DFT results

Task: estimate the DFT-r2SCAN result for Al2Ga2SbAs3 (Pmm2) (-0.75% biaxial strain in the (001) plane).
Answer: strain energy 0.971 meV per atom and ⟨σ∥⟩ (tension positive) -0.862 GPa

Task: estimate the DFT-PBEsol result for V2Cu3Ir3 (P-6m2).
Answer: average volume per atom 13 Å^3/atom

Task: estimate the DFT-HSE06 result for PtAg3 (Pm-3m) (-1% uniaxial strain along [001]).
Answer: computed Eg 0.0 eV

Task: estimate the AM05 result for Sc2SnSe2S2 (Cm).
Answer: highest Γ-point phonon frequency of the simulation cell 316.1 cm-1